Calculated properties

Crystal	Theory	Result
Nb-substituted CoSi2(111) (Si-terminated, one Si → Nb, site depth 1.5 Å)	rev-vdW-DF2	height of Nb above the clean surface's top atoms -1.26 Å; displacement of Nb from the lattice site 0.20 Å; distance from Nb to the nearest Co 2.34 Å; distance from Nb to the nearest Si 2.63 Å; Bader charge of Nb 1.10 e; largest displacement of a host atom 0.17 Å
substitutional Nb impurity at a lattice site 2.2 Å beneath the (110) surface of W	rev-vdW-DF2	height of Nb above the clean surface's top atoms -2.17 Å; displacement of Nb from the lattice site 0.00 Å; distance from Nb to the nearest W 2.71 Å; Bader charge of Nb 0.70 e; largest displacement of a host atom 0.03 Å